DFT results

| crystal | system | method | remark | average bond length for the stretching mode [Å] |
|---|---|---|---|---|
| Si(110) with adsorbed H covering the rest of the surface | band of the Ge-Si stretch of SiH2 bonded to Cl and Ge (mixed with the motion of the slab's own bonds; one mode per cell) at the reacting site after the step SiH2Cl2(g) → SiH2Cl* + Cl* (at two bonded surface atoms (bare Ge and bare Ge)), cell area 1.3 nm² | PBEsol | the product may have lower forms | 2.393 |
| amorphous SiO2 with 4.1 OH per nm² | band of the antisymmetric C-H stretch of CH3 bonded to C (2 modes per cell) at the reacting site after the step O-H* + Si(nPr)(OMe)3 → O-Si(nPr)(OMe)2* + MeOH, 1.5 nm² cell | rev-vdW-DF2 | one small patch, and a learned potential made the glass; the product may have lower forms | 1.102 |